DFT results

Formula & Symmetry & Functional & Result \\
\hline
Al3In8Sr3 & #71 & DFT-r2SCAN & 4d-projected local density of states at the Fermi level per eV per strontium atom 0.35; 5s-projected local density of states at the Fermi level per eV per indium atom 0.079; 5p-projected local density of states at the Fermi level per eV per indium atom 0.27; 3p-projected local density of states at the Fermi level per eV per aluminum atom 0.25 \\
Sb2Se & #35 & r²SCAN+rVV10 & 5s-projected local density of states at the Fermi level per eV per antimony atom 0.054; 5p-projected local density of states at the Fermi level per eV per antimony atom 0.34; 4p-projected local density of states at the Fermi level per eV per selenium atom 0.19 \\
Zn3Pd2Ni & #164 & DFT-r2SCAN & 3d-projected local density of states at the Fermi level per eV per nickel atom 0.89; 4d-projected local density of states at the Fermi level per eV per palladium atom 0.29; 3d-projected local density of states at the Fermi level per eV per zinc atom 0.008 \\
CdGa4Bi4S & R3m & r²SCAN+rVV10 & 4d-projected local density of states at the Fermi level per eV per cadmium atom 0.00; 4s-projected local density of states at the Fermi level per eV per gallium atom 0.001; 4p-projected local density of states at the Fermi level per eV per gallium atom 0.011; 6s-projected local density of states at the Fermi level per eV per bismuth atom 0.00; 6p-projected local density of states at the Fermi level per eV per bismuth atom 0.031; 3p-projected local density of states at the Fermi level per eV per sulfur atom 0.001 \\